First-principles data

Mg₃Rh₂Pt (P4/mmm, No. 123) by DFT-r2SCAN -> interband ε_2 at 0.5 eV 79, interband ε_2 at 0.75 eV 36, interband ε_2 at 1 eV 30, interband ε_2 at 1.25 eV 21, interband ε_2 at 1.5 eV 17, interband ε_2 at 2 eV 14
BaHfS₃ (Pm3̄m, No. 221) by r2SCAN + SOC -> conduction-band spin-splitting coefficient α 0.00 eV Å